First-principles data

At the HSE06-D3(BJ)//r2SCAN+rVV10 level, the reaction N-H* + TiF4 → N-TiF3* + HF (first ligand exchange) on β-Si3N4(0001) with 6.0 NH2 and 6.0 NH per nm² (1.50 nm² cell) (remark: r2SCAN+rVV10 missed its lab check on barriers) shows a transition-state energy above the adsorbed reactants of 1.33 eV, a TS energy relative to isolated reactants of 0.09 eV, a back-reaction barrier from the surface-bound products of 0.01 eV and an effective activation barrier E<sub>eff</sub> (maximum height of any state above any preceding state, desorption included) of 1.45 eV.

At the RPBE//r2SCAN+rVV10 level, the etch step (*O)2SiF2 + Cl2(g) → (*O)SiClF2 + *OCl (Cl2 breaking the Si-O back bond; once the site has reacted with 1 HF) on F-covered amorphous SiO<sub>2</sub> (4.1 F atoms/nm²) (initial first coordination shell of one Si: F at 1.56, 1.57 Å and O at 1.60, 1.60 Å, in-plane cell area 1.45 nm²) (remark: r2SCAN+rVV10 missed its lab check on barriers; a lower path may exist; one patch of a glass that a learned potential made; one site of one small amorphous model; the surface is metastable, as it has a lower form) shows a ΔE‡ relative to the adsorbed state of 3.56 eV, a transition state energy with respect to the separated reactants of 3.82 eV, a reverse barrier of 1.69 eV and an effective barrier, defined as the largest rise from any state to a later state of 3.82 eV.

At the r2SCAN+rVV10 level, the reaction SnH2* → Sn* + H2(g) (elimination from an adsorbed fragment; the group's H leaves with one of its own H atoms) bridging neighbouring atoms of two dimers in one row (Ge and Ge) on otherwise clean Ge(001)-(2×1) surface (2.56 nm² slab cell) (remark: not checked against measurements; a state with two lone dangling bonds may have a lower, spin-polarized form; the surface rearranged as it relaxed) shows an activation barrier of 0.89 eV and a reverse barrier height with respect to the products in their adsorbed state of 0.81 eV.

At the r2SCAN+rVV10 level, the reaction TiCl4 → TiCl3* + Cl* (dissociative adsorption) on clean platinum (111) surface (1.07 nm² slab cell) (remark: this method missed its lab check on barriers; its electronic state is in doubt) shows a transition-state energy relative to the adsorbed state of 0.32 eV, an E<sub>TS</sub> relative to separated reactants of -1.58 eV, a reverse barrier of 0.29 eV and an energetic span of the reaction path (largest rise from any state to a later one) of 0.32 eV.